DFT results

| compound | case | theory | remark | distance from the attacked Nb to the leaving O [Å] | distance from the attacked Nb to the molecule's Cl [Å] | distance from the molecule's Cl to the transferred H [Å] | distance from the leaving O to the transferred H [Å] |
|---|---|---|---|---|---|---|---|
| Nb2O5 in non-crystalline form | reaction Nb-O + HCl → Nb-Cl + H-O of one molecule with one Nb-O bond, product state for one 2.09 Å Nb–O bond chosen for a low-energy transition state, attacked Nb bonded to 5 O, leaving O bonded to 2 Nb with a bond angle of 127° | r²SCAN+rVV10 | a learned potential made the glass; other bonds change too; the molecule falls apart with no barrier; the attacked bond doesn't fully break | 2.32 | 2.60 | 2.46 | 0.97 |